Calculated properties

- Co1 Fe1 Te2 [Imm2, orthorhombic], (1 0 0) surface plane, slab thickness = 5.9 Å: RPBE (remark: doubtful) computed energy band gap 0.00 eV
- pyrochlore La₂Ti₂O₇ [Fd-3m, cubic], neutral Liᵢ center, 44-atom supercell: PBEsol (remark: doubtful: the moment doesn't fit the electron count, so bands are partly filled on this k-mesh) total spin magnetic moment of the cell 0.801 Bohr magnetons, largest local spin magnetic moment μ_spin 0.101 Bohr magnetons
- Ba1 O6 Sr1 Ti2 [I4mm, tetragonal]: PBEsol ε∞ (isotropic average) 5.938, n∞ (orientational average) 2.437 [expt.: Ba0.5Sr0.5TiO3 (alloy, Pm-3m): electronic permittivity 5.37 (298 K, square of refractive index, film deposited at 0% OMR, refractive index squared), refractive index 2.45 (film, at 470 nm, 298 K)]
- alpha-Fe, (1 1 1) surface plane, slab thickness = 4.1 Å: MEAM (force field) surface energy γ 2.63 J/m2 [expt.: Fe (bcc, Im-3m): mean surface energy 2.1 J/m²]
- Ga6Se3Te2S, neutral Se vacancy (site 2 of 2) in a sheet, 36-atom cell, from the pure elements: PET-OMat-S+D3(BJ) (machine-learned potential) formation energy 2.78 eV
- O2 Si1 [C2, monoclinic]: HSE06@PBE computed largest energy gap near the Fermi level 7.554 eV, computed occupied-unoccupied gap 7.554 eV [expt.: O2 Si1 (phase not stated): band gap 9.0 eV (indirect)]
- InBP2 [R3m], (11-20) surface, 7.4 Å film: PBE electron affinity (EA) 4.38 eV
- hcp Tl, neutral Oᵢ center, biaxial ε∥ = -1% on (0001), 36 atoms/cell: r2SCAN density of states within about 0.4 eV of the Fermi energy 0.443 states/eV per atom
- S8 Sn3 Zr1 [R-3m, rhombohedral], Cl(S) center (next to 3 Sn), substituted fraction x = 1/32: PBEsol (remark: doubtful) total spin magnetic moment of the cell 0.000 Bohr magnetons, largest local spin magnetic moment μ_spin 0.000 Bohr magnetons
- Cd1 Se1, (110) slab, ca. 8 Å thick, outermost selenium exchanged for tellurium: PBE+SOC (remark: doubtful) density of states within about 0.2 eV of the Fermi energy 0.251 states/eV per atom
- Bi2 Ge1 Sb2 Sn1 Te8 [C2/m, monoclinic]: MACE-MPA-0 (machine-learned potential) (remark: doubtful: it includes the strain energy of another functional's geometry) formation enthalpy -0.22 eV/atom
- S1 Si1 Zr1 [P4/nmm, tetragonal], neutral V(Zr) center, 24-atom simulation cell, with respect to the elemental phases: PET-OMat-S (machine-learned potential) formation energy 4.62 eV
- Ge1 O4 Si1 [P-42₁m, tetragonal], (1 0 0) surface plane, slab thickness = 4.3 Å: HSE06@PBE computed minimum direct band gap 5.043 eV
- Al1 Co1 [R-3m, rhombohedral], (11-20) surface plane, slab thickness = 8.0 Å: PBEsol surface energy γ 2.08 J/m2
- Hf1 O8 Zr3 [Pmm2, orthorhombic], neutral V(O) center (site 2 of 6), 24-atom supercell: PBE greatest distance moved by any host atom 0.222 Å
- lacunar spinel GaTa₄Se₈, (0 0 1) surface plane, slab thickness = 15.5 Å: r2SCAN density of states within about 0.2 eV of the Fermi energy 0.355 states/eV per atom
- As1 In2 P1 [I-42d, tetragonal], (1 1 0) surface plane, slab thickness = 8.6 Å: PBE surface energy γ 0.50 J/m2
- Ag1 Mo1 [P2₁/m, monoclinic], (0 1 0) surface plane, slab thickness = 10.2 Å: PBEsol density of states within about 0.2 eV of the Fermi energy 0.656 states/eV per atom
- Mg1 S1 Sn1 Te1 [R3m, rhombohedral], (11-20) surface plane, slab thickness = 14.2 Å: LDA ionization energy 4.74 eV
- Hf1 S8 Ta2 Zr1 [P2/m, monoclinic], neutral V(S) center (next to 2 Hf and 1 Ta), 24-atom simulation cell, with respect to the elemental phases: AM05 (remark: doubtful: it includes the strain energy of another functional's geometry) formation energy 3.78 eV
- Cu2 Pt1 [P-3m1, trigonal], (11-20) surface plane, slab thickness = 5.4 Å: PBE E_vac − EF 4.71 eV
- Hf2ZrS6 [R-3], sheet, 1 layer: r²SCAN+rVV10 ionization energy 6.69 eV
- Hf2 S7 Se1 Sn2 [P1, triclinic]: HSE06 computed energy band gap 0.67 eV
- Co1 Fe3 Ni1 Pd1 [Cm, monoclinic], (0 1 0) surface plane, slab thickness = 3.6 Å: PBEsol average nearest-neighbour interatomic distance 2.384 Å, film thickness t from the outermost nuclear positions 2.221 Å, shortest interatomic distance d_min 2.321 Å
- LiMoC2 [R-3m], (11-20) surface, 9.2 Å film: r2SCAN density of states within about 0.2 eV of the Fermi energy 0.380 states/eV per atom
- alpha-BiFeO₃, neutral V(Bi) center, 30-atom supercell: r2SCAN total spin magnetic moment of the cell 1 Bohr magnetons, largest local spin magnetic moment μ_spin 3.958 Bohr magnetons
- N1 Ta1, (11-20) slab, ca. 10 Å thick, outermost tantalum exchanged for vanadium: r2SCAN computed energy band gap 0.00 eV
- CdZn2Se3 [Imm2], (010) surface, 18.7 Å film: PBE surface energy γ 0.30 J/m2
- Nb1 W1 [Cmmm, orthorhombic], (0 1 0) surface plane, slab thickness = 6.8 Å: PET-MAD-S 1.6 (machine-learned potential) surface energy γ 2.85 J/m2
- Hf1 O4 Si1 [P-42₁m, tetragonal], (1 0 0) surface plane, slab thickness = 4.5 Å: WC ionization energy 8.12 eV
- Sc1 Si4 V1, (110) slab, ~8 Å thick, indexed on the ordered crystal's axes: PBEsol lattice parameter a 4.763 Å, unit cell dimension b 8.563 Å, average nearest-neighbour interatomic distance 2.471 Å, thickness t measured between outermost atomic centres 7.036 Å
- C1 Hf2 N3 V2 [C2/m, monoclinic]: PBEsol lattice parameter a 10.21 Å, unit cell dimension b 3.073 Å, c lattice constant 5.268 Å, ρ_calc 10.44 g/cm^3, average nearest-neighbour interatomic distance 2.068 Å, conventional-cell β 99.11 °